DFT results

Li8CdTl3 (space group Cm); r2SCAN; unscreened Drude ħω_p 5.18 eV; minimum Drude plasma frequency over polarization directions 4.46 eV; lowest volume plasmon energy E$_p$ 10.19 eV; −ε′/ε″ (633 nm) 0.82; solar absorptivity of the opaque material 33 %; fraction of daylight transmitted by a 10-nm-thick film 43 %
monoclinic C$_{12}$H$_{13}$Br$_2$OP (space group Cc, #9); r²SCAN+rVV10; VB1–VB2 splitting 0.00 eV